Computed values

dissociation of gaseous MgH(OH)⁻ into MgH⁻ and OH
functional: ωB97M-V//ωB97X-D3(BJ)
remark: not checked against measurements
dissociation energy at 0 K: 3.98 eV

unimolecular decomposition of the isolated SiCl3(NH3) cation to SiCl3 + NH3⁺
functional: ωB97M-V//ωB97X-D3(BJ)
remark: not checked against measurements
dissociation energy at 0 K: 5.22 eV

gas-phase dissociation Si(OH)2(OEt)⁻ → Si(OH)(OEt) + OH⁻
functional: ωB97M-V//ωB97X-D3(BJ)
remark: not checked against measurements
dissociation energy at 0 K: 3.00 eV

gas-phase dissociation ScH(vinyl)2⁻ (rearranged) → ScH(vinyl)⁻ + C2H3
functional: ωB97M-V//ωB97X-D3(BJ)
remark: not checked against measurements; spin-contaminated
dissociation energy at 0 K: 3.46 eV

unimolecular decomposition of the isolated TiCl(OH) cation to TiCl + OH⁺
functional: ωB97M-V//ωB97X-D3(BJ)
remark: not checked against measurements
dissociation energy at 0 K: 10.79 eV

anion dissociation (NbFCl⁻ → NbCl + F⁻, gas phase)
functional: ωB97M-V//ωB97X-D3(BJ)
remark: not checked against measurements; a ground state's spin is unsure
dissociation energy at 0 K: 4.36 eV

gas-phase dissociation Hf(MeCp)(NMe2)3⁺ → Hf(MeCp)(NMe2)2 + NMe2⁺
functional: ωB97M-V//ωB97X-D3(BJ)
remark: not checked against measurements; a ground state's spin is unsure; the ion is taken intact, though it has a lower isomer
dissociation energy at 0 K: 6.03 eV

RhFCl + F⁺ dissociation channel of isolated RhF2Cl⁺
functional: ωB97M-V//ωB97X-D3(BJ)
remark: not checked against measurements
dissociation energy at 0 K: 9.12 eV

gas-phase dissociation Si(CH2tBu)Cl3⁻ → Si(CH2tBu)Cl2⁻ + Cl
functional: ωB97M-V//ωB97X-D3(BJ)
remark: not checked against measurements
dissociation energy at 0 K: 2.78 eV

gas-phase dissociation SiCl3(OMe)⁺ → SiCl3⁺ + OCH3
functional: ωB97M-V//ωB97X-D3(BJ)
remark: not checked against measurements
dissociation energy at 0 K: 2.18 eV

CFClI + H⁺ dissociation channel of isolated CHFClI⁺
functional: ωB97M-V//ωB97X-D3(BJ)
remark: not checked against measurements
dissociation energy at 0 K: 7.67 eV

the gas-phase dissociation MoO2(OiPr)⁺ → MoO2 + OiPr⁺ (rearranged)
functional: ωB97M-V//ωB97X-D3(BJ)
remark: not checked against measurements
dissociation energy at 0 K: 1.56 eV

WI + O⁺ dissociation channel of isolated WOI⁺
functional: ωB97M-V//ωB97X-D3(BJ)
remark: not checked against measurements
dissociation energy at 0 K: 12.92 eV

CH2C⁺ formation from gaseous CH2CN⁺ by neutral loss of N, parent molecule: cyanomethyl radical
functional: ωB97M-V//ωB97X-D3(BJ)
remark: not checked against measurements
dissociation energy at 0 K: 7.38 eV

gas-phase dissociation MoCl5(NHMe2)⁻ → MoCl5⁻ + HNMe2
functional: ωB97M-V//ωB97X-D3(BJ)
remark: not checked against measurements; far from the other functionals
dissociation energy at 0 K: 0.91 eV

unimolecular decomposition of the isolated Sb(SH)3 cation to Sb(SH)2 + SH⁺
functional: ωB97M-V//ωB97X-D3(BJ)
remark: not checked against measurements
dissociation energy at 0 K: 4.17 eV

IrFCl + Cl⁺ dissociation channel of isolated IrFCl2⁺
functional: ωB97M-V//ωB97X-D3(BJ)
remark: not checked against measurements; a ground state's spin is unsure
dissociation energy at 0 K: 5.47 eV

gas-phase dissociation nacnac⁻ → CH3NC(CH3)CHC(CH3)N + CH3⁻, parent molecule: the neutral radical of the N,N'-dimethyl-2,4-pentanediiminato ligand
functional: ωB97M-V//ωB97X-D3(BJ)
remark: not checked against measurements
dissociation energy at 0 K: 4.68 eV

gas-phase dissociation Ag(allyl)⁻ → Ag + allyl⁻
functional: ωB97M-V//ωB97X-D3(BJ)
remark: not checked against measurements
dissociation energy at 0 K: 1.50 eV

gas-phase dissociation C2F5Cl⁻ (much stretched) → CF2ClCF2 + F⁻, parent molecule: chloropentafluoroethane
functional: ωB97M-V//ωB97X-D3(BJ)
remark: not checked against measurements
dissociation energy at 0 K: 2.59 eV

GeH(OH2)⁺ formation from gaseous GeH2(OH2)⁺ by neutral loss of H
functional: ωB97M-V//ωB97X-D3(BJ)
remark: not checked against measurements
dissociation energy at 0 K: 1.63 eV

dissociation of Ti(NH2)⁺ into Ti⁺ and NH2 in the gas phase
functional: ωB97M-V//ωB97X-D3(BJ)
remark: not checked against measurements; unsure, as CCSD(T) disagrees
dissociation energy at 0 K: 3.71 eV

dissociation of gaseous Rh(CO)(N2)⁻ into Rh(N2)⁻ and CO
functional: ωB97M-V//ωB97X-D3(BJ)
remark: not checked against measurements; unsure, as CCSD(T) disagrees
dissociation energy at 0 K: 2.59 eV

the gas-phase dissociation SiOF(OH)⁻ → SiF(OH) + O⁻
functional: ωB97M-V//ωB97X-D3(BJ)
remark: not checked against measurements
dissociation energy at 0 K: 4.86 eV

PtOBr⁺ formation from gaseous PtOBr2⁺ by neutral loss of Br
functional: ωB97M-V//ωB97X-D3(BJ)
remark: not checked against measurements
dissociation energy at 0 K: 2.22 eV

the gas-phase dissociation Co(MeCp)(CO)⁺ → Co(CO)⁺ + MeCp
functional: ωB97M-V//ωB97X-D3(BJ)
remark: not checked against measurements; a ground state's spin is unsure
dissociation energy at 0 K: 3.30 eV

unimolecular decomposition of the isolated Pt(C2H4)(CO)3 cation to Pt(CO)3 + C2H4⁺
functional: ωB97M-V//ωB97X-D3(BJ)
remark: not checked against measurements
dissociation energy at 0 K: 2.87 eV

the gas-phase dissociation WF5(NH2)⁺ → WF5 + NH2⁺
functional: ωB97M-V//ωB97X-D3(BJ)
remark: not checked against measurements
dissociation energy at 0 K: 4.06 eV

Ir⁻ + PF3 dissociation channel of gaseous Ir(PF3)⁻
functional: ωB97M-V//ωB97X-D3(BJ)
remark: not checked against measurements; unsure, as CCSD(T) disagrees; includes a large, rough spin-orbit shift; a ground state's spin is unsure
dissociation energy at 0 K: 1.95 eV

Co(CO)2 + Cl⁺ dissociation channel of isolated CoCl(CO)2⁺
functional: ωB97M-V//ωB97X-D3(BJ)
remark: not checked against measurements; unsure, as CCSD(T) disagrees; the double hybrid and the other functionals disagree
dissociation energy at 0 K: 8.49 eV

gas-phase dissociation Nb(NtBu)H2⁺ (rearranged) → Nb(NtBu)H⁺ + H
functional: ωB97M-V//ωB97X-D3(BJ)
remark: not checked against measurements; a ground state's spin is unsure
dissociation energy at 0 K: 2.66 eV

gas-phase dissociation MoO2Cl(NMe2)⁺ → MoO2Cl⁺ + NMe2
functional: ωB97M-V//ωB97X-D3(BJ)
remark: not checked against measurements
dissociation energy at 0 K: 3.90 eV